1. Sr₂Zn₂O₂TeSe (P3m1): HSE06 with spin–orbit coupling intrinsic Seebeck coefficient at 900 K -235 μV K⁻¹